When Ta2ScLaO8 (P2, No. 3) is calculated with DFT (PBEsol), the average electron effective mass is 2.36 m₀.

When a sheet of LiCrBr4 (P2/m) (3 layers) is calculated with HSE06 hybrid DFT, the average electron effective mass is 0.95 m₀.

We ran HSE06 hybrid DFT on rhodium replacing calcium (Rh_Ca) in Al2CaO4 (P21/m, No. 11) (substituted fraction x = 1/4) and found that its calculated largest Eg near the Fermi energy is 3.446 eV, its calculated HOMO-LUMO gap is 3.446 eV, its net spin magnetization integrated over the cell is 3 μB and its largest atomic spin magnetic moment is 2.356 μB.

When Y substituting for Sr (site 2 of 3) in Sr5CaO6 (C2/m) (20% Y) is calculated with r²SCAN+rVV10, the calculated largest Eg near the Fermi energy is 3.750 eV and the calculated HOMO-LUMO gap is 0.000 eV.

When V substituting for Ta in TaB (Cmcm) (1 in 14) is calculated with HSE06 hybrid DFT, the mean density of states in a window of roughly ±0.4 eV centred on EF is 0.182 states/eV per atom.

We ran PBEsol+DMFT on Mn substituting for Co in RhCoZnSn (F-43m) (12.5% Mn) and found that its maximum long-time d-shell magnetic moment in the paramagnetic phase is 2.797 μB and its largest instantaneous d-electron local moment is 3.103 μB.

We ran DFT-LDA on a neutral scandium monovacancy (V_Sc) in Sc2YN (R-3m, No. 166) (36 atoms per supercell, pure elements as reference) (remark: doubtful: it includes the strain energy of another functional's geometry) and found that its formation enthalpy is 3.26 eV.

We ran r2SCAN meta-GGA on the (0001) surface of Pd2Ga2Al (P-3m1) (10.3 Å film) and found that its E_surf is 1.28 J m⁻².

We ran r2SCAN meta-GGA on InSc2Y3N6 (Pmm2, No. 25) and found that its cell volume per atom is 13.3 Å³ per atom.

We ran HISS on the (100) surface of ordered In0.8Al0.2P0.2Sb0.8 (Imm2, No. 44) (film 6.7 angstroms in thickness) (remark: doubtful: this k-mesh is coarse for a metal) and found that its ionization potential is 5.34 eV.

We ran HSE06 hybrid DFT on a neutral Br vacancy (site 2 of 2) in CsCuBr3 (I4/mmm) (30-atom cell, from the pure elements) (remark: doubtful: it includes the strain energy of another functional's geometry) and found that its formation enthalpy is -0.14 eV.

We ran HSE06 hybrid DFT on a neutral silver monovacancy (V_Ag) (5-fold site) in Sn4Ag3AuBa2 (P-4m2, No. 115) (30 atoms per supercell, pure elements as reference) (remark: doubtful: it includes the strain energy of another functional's geometry) and found that its formation enthalpy is 0.76 eV.